Calculated properties

[DFT-PBEsol] MnCrHf2 (space group Fm-3m): formation energy = 0.03 eV/atom
[DFT-HSE06] RhCa2 (space group Pnma): formation energy = -0.34 eV/atom
[MACE-MPA-0 (machine-learned potential)] GaIn2SbAs4 (space group I-42m): formation energy = -0.11 eV/atom
[SevenNet-0 (machine-learned potential)] Pt6Te5S (space group R32): formation energy = -0.20 eV/atom